{"compound": "aqueous cleavage of the Si-O bond of SiF3-OB(OH)3⁻ (a cluster model of borosilicate glass) by HF with H3O⁺", "system": "3 further explicit waters, etchant at 1 mol/L, its parts already together, associative path", "method": "PBE0-D3(BJ)/SMD//B3LYP-D4", "remark": "this method missed its lab check", "Gibbs free energy of the second intermediate (adduct) relative to the separated reactants at 25 °C [kJ mol⁻¹]": -29.1}
{"compound": "the aqueous cleavage of the Al-Sb bond of Al(OH)2(H2O)-SbH2 (a cluster model of AlSb) by HF", "system": "3 further explicit waters, etchant at 1 mol/L, a path on which the metal first binds the new group", "method": "ωB97M-V/SMD//B3LYP-D4", "remark": "this method missed its lab check; includes the metal's uptake of water; the metal may hold too few waters", "Gibbs energy of the second intermediate relative to the separated reactants (with the bond broken and a new group other than water on the metal, 25 °C) [kJ/mol]": -56.7, "relative Gibbs energy of the third transition state (hydrogen transfer, 25 °C, separated reactants = 0) [kJ mol⁻¹]": -36.9}